Compound & Symmetry & System & Method & Remark & Result \\
\hline
OH-terminated α-cristobalite SiO$_{2}$(101), 4.9 single SiOH/nm² & - & reaction O-H* + Co(iPr-amd)2 → O-Co(iPr-amd)* + HiPr-amd (first ligand exchange; iPr-amd = N,N'-diisopropylacetamidinato), 1.63 nm² cell & rev-vdW-DF2//r²SCAN+rVV10 & r2SCAN+rVV10 missed its lab check on barriers; a spin crossing wasn't calculated & relative energy of the transition state (zero = separated reactants) -0.78 eV; ΔE‡_rev (adsorbed products) 0.82 eV; maximum uphill energy along the full pathway through desorption, from any state to any later one 1.31 eV \\
La_Hf at the (101) twin boundary in monoclinic HfO$_{2}$ & - & charge -1, one solute atom per 0.82 nm² & r²SCAN & not checked against measurements; no finite-size charge correction & energy change on moving the solute from a substitutional site in bulk HfO$_{2}$ to the most stable segregation site -0.83 eV \\
surface-hydroxylated m-ZrO$_{2}$($\bar{1}$11) (4.5 OH_br/nm²) & - & O atom (bonded to C, and to Zr of the surface; accepting an H bond from O) of intact adsorbed CF3COOH, coverage 0.75 per nm² & r²SCAN ΔSCF on r²SCAN+rVV10 geometries & its lab check passed, but had no case like this; at best metastable, as a reacted form is lower; a bond of the surface opens & O 1s BE (vs. E$_{vac}$ of the adsorbate-free surface, one-point calibration to experiment) 536.06 eV; binding energy offset of the oxygen 1s photoemission peak from the substrate's own peak 1.40 eV; O 1s XPS shift due to initial-state effects, measured from the substrate's own peak 0.40 eV; core-hole screening contribution to the O 1s BE shift relative to the substrate signal 1.00 eV \\
amorphous In-Ga-Zn oxide (In:Ga:Zn = 2:1:3) & - & O atom (neighbours Ga at 1.84 Å (which has 4 O), In at 2.11 Å (5 O), In at 2.17 Å (5 O); 2.37 Å from the defect) at an O vacancy holding one H (charge +1; as H on metal; the missing O was bonded to 1 In, 1 Ga and 2 Zn; nearest metals Zn at 1.8 Å, Zn at 1.9 Å, In at 2.2 Å, Ga at 2.3 Å and Zn at 3.4 Å) & r²SCAN & such values missed their lab check; a learned potential made the glass; the sign means little, as η is near 1 & C_Q(¹⁷O) 2.70 MHz; electric-field-gradient (EFG) asymmetry η 0.90 \\
Si–O bond-breaking reaction in NH$_{3}$-assisted aqueous hydrolysis of a low-k organosilicate, modeled by the Si(CH$_{3}$)(OH)$_{2}$-OSi(OH)$_{3}$ cluster & - & 3 further explicit waters, etchant at 1 mol/L, associative path & ωB97M-V/C-PCM//B3LYP-D4 & this method missed its lab check & Gibbs free energy of association of the separated reactants into the reactant complex at 25 °C 13.3 kJ mol⁻¹; Gibbs free energy of the first transition state (Si-O bond formation) relative to the separated reactants at 25 °C 68.2 kJ mol⁻¹; ΔG(INT) vs. separated reactants (adduct, 25 °C) 63.2 kJ mol⁻¹; Gibbs free energy of TS2 (Si–O bond cleavage) relative to the separated reactants at 25 °C 79.2 kJ mol⁻¹; ΔG(separated reactants → product complex) at 25 °C 32.1 kJ mol⁻¹ \\
an extra C atom in amorphous TiSi & - & in one cell, at the most stable site, with nearby atoms Ti 2.06, Ti 2.10, Ti 2.13, Ti 2.19, Ti 2.19, Ti 2.21 Å away, without zero-point energy & PBEsol on rescaled r²SCAN geometries & not checked against measurements; a site's energy may be too low, if the glass itself settled; a most stable site has a host atom moved to another place, and a lower one may have been missed; a learned potential made the glass & heat of solution per atom at the most favorable site, relative to diamond -0.70 eV \\
Re diffusion along the Σ11 (113)[1-10] symmetric tilt grain boundary in fcc Ir & - & - & RPBE & the same calculation in r2SCAN missed its lab check & Re–V pair migration energy along [1$\bar{1}$0] (Ir sites) 1.53 eV; Re–V pair migration energy along [33$\bar{2}$] (Ir sites) 2.98 eV \\
SnF$_{4}$ (001) surface & - & reaction Sn* + 4 F* + 4 Htfac(g) → Sn vacancy + Sn(tfac)4(g) + 4 HF(g) (tfac = trifluoroacetylacetonate) at a top Sn atom (originally bonded to 6 F), 1.65 nm² cell & HSE06-D3(BJ)//r²SCAN+rVV10 & r2SCAN+rVV10 missed its lab check on which materials etch & overall reaction energy per removed atom 4.19 eV \\
(2×1)-reconstructed Si$_{0.5}$Ge$_{0.5}$(100) surface with each dimer atom terminated by one hydrogen atom & - & etch step (*Ge)2(*SiH)Ge• + COF2(g) → (*Ge)2(*SiH)GeF + COF(g) (the dangling bond taking F from COF2), 1.22 nm² cell & r²SCAN+rVV10 & one random arrangement of the alloy & change in outward dipole moment per cell from the initial surface to the transition state -0.20 e Å; Hirshfeld (stockholder) charge of the reacting germanium atom in the activated complex 0.11 e; Hirshfeld (stockholder) charge of the reacting carbon atom in the activated complex 0.22 e; Hirshfeld (stockholder) charge of the reacting fluorine atom in the activated complex -0.11 e; Δμ per cell along the outward normal (final minus initial surface, any gaseous product removed) -0.21 e Å \\
As on the Si site at the tetragonal MoSi$_{2}$(110)/O-terminated α-quartz SiO$_{2}$(0001) coincidence interface & - & one solute atom per 1.59 nm², matched at 9:7 surface cells, rotated by 19°, SiO2 strained by 4.4% and 4% & r²SCAN & this method missed its lab check; an idealized interface, with no sites tried inside the SiO2; the partner has distorted; the conductor would break within itself first; the fracture surfaces are metastable; the bare oxygen-rich face may have a lower form & solute-induced change in the work of separation per solute atom in the Rice-Wang model, solute on the MoSi$_{2}$ side after fracture (negative = embrittling) -1.53 eV; solute effect on work of separation, ΔW$_{sep}$ per unit area, solute on the MoSi$_{2}$ cleavage surface -0.15 J m-2 \\
bare Co(0001) & - & C atom (in C2H6Al; bonded to 3 H and Al; C-Al 2.02 Å) of the adsorbed product of the step AlHMe2 → AlMe2* + H*, coverage 1.19 per nm² & PBEsol ΔSCF on r²SCAN+rVV10 geometries & its lab check passed, but had no case like this; the product may have lower forms & C 1s core-level binding energy relative to E$_{F}$ (calibrated against one experimental peak) 283.13 eV \\
Ta2N & P-31m & dissolved V, rich limits set by the pure elements or spontaneous vacancies, ignoring other compounds & r²SCAN & this method missed its lab check & equilibrium E$_{a}$ for Ta-vacancy-assisted diffusion from the ground-state site, Ta-rich 5.94 eV; N-rich equilibrium activation enthalpy of diffusion via V_Ta, with its most stable site as the zero of energy 4.39 eV \\
silicon-rich hydrogenated amorphous silicon nitride (SiN:H) with 13% H (modelled as Si52N56H16) & - & reaction Si-H + HBr → Si-Br + H2 of one molecule with one Si-H bond, at one 1.48 Å bond picked as typical, with the attacked Si bonded to 1 H, 2 N and 1 Si, and the leaving H to 1 Si & PBE0-D3(BJ) on r²SCAN+rVV10 geometries & the same calculation in r2SCAN+rVV10 missed its lab check on reaction energies; the glass is a bond-switching model & net reaction energy (zero at infinitely separated molecule and glass, byproduct evolved as free gas, exothermic negative) -0.29 eV \\
β-Si3N4(0001) with 6.0 NH2 and 6.0 NH per nm² & - & reaction N-H* + VCl4 → N-VCl3* + HCl (first ligand exchange), 1.50 nm² cell & r²SCAN+rVV10 & - & ΔE$_{ZPE}$ of the intrinsic activation barrier (adsorbed state → TS) -0.20 eV; ZPE correction to the apparent activation barrier, measured from the separated reactants -0.15 eV; zero-point vibrational energy (ZPVE) correction to the adsorption energy of the reactant before it reacts 0.05 eV \\
a-InGaZnO$_{4}$ at a low density of 5.53 g/cm³ & - & O atom (neighbours Ga at 1.81 Å (which has 4 O), Zn at 2.11 Å (4 O), In at 2.24 Å (4 O), In at 2.49 Å (5 O); 2.14 Å from the defect) at an O vacancy (charge +2; the missing O was bonded to 2 In and 1 Ga; nearest metals In at 2.2 Å, Ga at 2.3 Å, In at 2.4 Å, In at 3.3 Å and Ga at 3.6 Å) & r²SCAN with a full core hole & such values missed their lab check; a learned potential made the glass & O K-edge XAS onset shift vs. the same atom in the defect-free structure -0.24 eV; O K-edge absorption centroid shift relative to the same atom without the defect -0.19 eV \\
p(2×2)-O/Pt(111) (0.25 ML, fcc hollow) & - & C atom (in C9H15Pt; bonded to 3 H and Pt; 5.1 Å above the adsorbate-free surface's top heavy atom) of the adsorbed product of the step Pt(MeCp)Me3 → C9H15Pt* + H* (Pt(MeCp)Me3 dissociates at a C-H bond of the ring's methyl), coverage 0.94 per nm² & r²SCAN ΔSCF on r²SCAN+rVV10 geometries & not checked against measurements; the program warned about the relaxation's electronic state; the product may have lower forms & initial-state part of the C 1s shift (relative to C bonded to 3 H and Pt in gaseous Pt(MeCp)Me3, after adding the adsorbate-free surface's work function) 2.50 eV \\
gaseous PtCp2 & - & name: bis(cyclopentadienyl)platinum & ωB97M-V//ωB97X-D3(BJ) & - & C 2p character of the orbital vacated on vertical ionization 50 %; Pt 5d character of the orbital vacated on vertical ionization 38 %; Pt 6s character of the orbital vacated on vertical ionization 10 %; r.m.s. radius of the orbital that loses an electron on vertical ionisation 2.2 Å \\
RhCl(CO) adsorbed on a MnP-type RhSi(011) slab (axes b < a < c), Si-terminated and precovered with 15.2 Si per nm² & - & 1.58 nm² cell & r²SCAN+rVV10//rev-vdW-DF2 & the same calculation in rev-vdW-DF2 missed its lab check on clean surfaces; an adsorbed state may be short-lived & formation energy E$_{f}$ with respect to solid rhodium and gaseous CH$_{4}$, H$_{2}$O, HCl and H$_{2}$ -0.08 eV \\
cubic diamond (C) & - & substitutional Li impurity, charge +1, spin 1, about C3v symmetry & HSE & such values missed their lab check; may be spin-contaminated; not corrected for spin contamination & D$_{SS}$ 6547 MHz; magnitude of the spin-spin contribution to the fine-structure parameter E 0.00 MHz \\
reactant complex of the gas-phase ligand exchange Ti(N(CH3)2)3Cp + AlCl3 → Ti(N(CH3)2)2CpCl + Al(N(CH3)2)Cl2 & - & singlet & ωB97X-D3(BJ) & - & molar entropy at 298 K and 1 bar referenced to the isolated reactants -215.6 J/(mol K); total Hirshfeld charge of the reactant 1 fragment 0.36 e \\
amorphous Ga-Zn-O with Ga:Zn = 1:2 & - & O atom (bonded to 1 Ga and 2 Zn; 2.77 Å from the defect) at interstitial H (charge +1; as a hydroxyl; nearest metals Zn at 2.4 Å, Zn at 2.4 Å, Zn at 2.4 Å, Ga at 2.6 Å and Zn at 2.8 Å) & r²SCAN & not checked against measurements; a learned potential made the glass; includes a lasting rearrangement of the glass; without the cell's charged background, about 0.2 eV higher per unit of positive charge; with the core hole its sign may differ & ΔE$_{B}$(O 1s, initial state) with respect to the pristine-film O average -0.72 eV; initial-state O 1s core-level shift (CLS) from the same atom's binding energy in the pristine structure -0.28 eV \\
amorphous SiC:H dielectric whose H atomic fraction is 42% (represented by Si$_{40}$C$_{44}$H$_{60}$) & - & reaction Si-Si + H2S → Si-SH + H-Si of one molecule with one Si-Si bond, at one 2.39 Å bond picked as typical, with the attacked Si bonded to 1 H, 2 C and 1 Si, and the leaving Si to 2 C and 2 Si at angles of 95°, 115° and 130° to the bond, before the molecule comes & r²SCAN+rVV10 & the glass is a bond-switching model & Bader charge on Si at the site of attack 2.00 e; AIM charge on the departing silicon atom 1.65 e \\
Si & - & S-S pair (S$_\text{Si}$–S$_\text{Si}$), charge +1, spin 1/2, about D3d symmetry, nucleus: Si with 4 Si at 2.35 to 2.37 Å, 2.36 Å from the atom with the most spin, mean of 12 alike & PBEsol on HSE06 geometries & probably depends on the cell's size; sensitive to the k-mesh & Voronoi spin population of the atom 0.010 electrons \\
amorphous In-Ga oxide (In:Ga = 2:1) & - & In atom (bonded to 7 O; 3.94 Å from the defect) at an O vacancy (charge +2; the missing O was bonded to 4 In; nearest metals In at 2.3 Å, In at 2.3 Å, In at 2.5 Å, In at 2.7 Å and Ga at 3.8 Å) & r²SCAN & not checked against measurements; a learned potential made the glass; without the cell's charged background, about 0.2 eV higher per unit of positive charge; with the core hole its sign may differ & ΔE$_{B}$(In 1s, initial state) with respect to the pristine-film In average 0.24 eV; initial-state In 1s core-level shift (CLS) from the same atom's binding energy in the pristine structure 0.03 eV \\
RuO$_{4}$* dissociating into RuO$_{3}$* and O* on Ru/Si-terminated RuSi (CsCl type) (110) precovered with 7.2 CH$_{3}$ per square nanometre & - & 0.97 nm² cell & RPBE//rev-vdW-DF2 & the surface itself rearranges; no saddle, and the path may rise further & E$_{max}$ of the proposed path vs. gas-phase reactant -1.04 eV \\
amorphous In-Zn-O with In:Zn = 1:2 & - & O atom (neighbours Zn at 2.02 Å (which has 4 O), Zn at 2.02 Å (4 O), Zn at 2.05 Å (4 O), In at 2.15 Å (5 O); 1.66 Å from the defect) at an O vacancy (charge +2; the missing O was bonded to 1 In and 3 Zn; nearest metals Zn at 1.8 Å, In at 2.5 Å, Zn at 2.5 Å, Zn at 2.6 Å and In at 3.3 Å) & r²SCAN & not checked against measurements; a learned potential made the glass; includes a lasting rearrangement of the glass; without the cell's charged background, about 0.2 eV higher per unit of positive charge; with the core hole its sign may differ & ΔE$_{B}$(O 1s, initial state) with respect to the pristine-film O average 0.68 eV; initial-state O 1s core-level shift (CLS) from the same atom's binding energy in the pristine structure 0.81 eV \\
AlH3(N(CH3)3) adsorbed on Al/Ir-terminated IrAl(110) precovered with 2.9 CH2CHCH2 per nm² & - & 1.02 nm² cell & optB88-vdW//rev-vdW-DF2 & the same calculation in rev-vdW-DF2 missed its lab check on clean surfaces; a bond is so stretched that an adsorbate may be little more than its pieces & adsorption energy (negative values indicate binding) -2.79 eV \\
decomposition of surface-bound CH$_{3}$CH$_{2}$I to surface-bound CH$_{2}$CH$_{2}$I and H on Ru(0001) with 9.8 coadsorbed O atoms per nm² & - & 1.02 nm² cell & RPBE//rev-vdW-DF2 & the barrier may be too high, as the path starts above the reactants' lowest state; the clean surface's value is doubtful & ΔE$_{a}$,app (covered − clean), with gas-phase reference states 1.83 eV \\
CuAl2 & I4/mcm & randomly placed Ge atoms on Al sites, 2.9 per 100 lattice sites, or 4% of the Al sites, atoms at rest, averaged over directions & r²SCAN + Kubo-Greenwood on PBEsol geometries & - & residual electrical resistivity 5.3 μΩ·cm; residual resistivity per unit defect concentration 1.9 μΩ cm per % of sites \\
β-Ga$_{2}$O$_{3}$ & C2/m, No. 12 & Cl-Fe pair (Cl$_\text{O}$–Fe$_\text{Ga}$), charge +1, spin 5/2, on the O site with 3 Ga at a mean 1.91 Å and the Ga site with 6 O at a mean 2.00 Å, about C1 symmetry, nucleus: Fe with 5 O at 1.93 to 2.13 Å and 1 Cl at 2.40 Å, part of the defect and with the most spin & DD-PBE0 on HSE06 geometries & - & Voronoi spin population of the atom 4.289 electrons \\
gaseous Ti(OMe)3(SMe) & - & name: (methanethiolato)trimethoxotitanium & binary-encounter-Bethe (BEB) theory on G0W0 levels//ωB97X-D3(BJ) & not checked against measurements & total electron-impact ionization cross section at 70 eV 25.9 Å²; total electron-impact ionization cross section at 100 eV 25.4 Å²; total electron-impact ionization cross section at 200 eV 20.4 Å²; total electron-impact ionization cross section at 500 eV 12.1 Å²; total electron-impact ionization cross section at 1000 eV 7.40 Å² \\
bare InP(110) following oxygen adsorption, 24.5 × 10¹⁴ cm⁻² O added & - & removal of one surface atom as In(g), 1.47 nm² cell & rev-vdW-DF2//r²SCAN+rVV10 & not checked against measurements; a rebuilt layer, which a real surface needn't reach; an upper bound & lowest removal energy found among the sites, with any ligands supplied by the surface 5.22 eV \\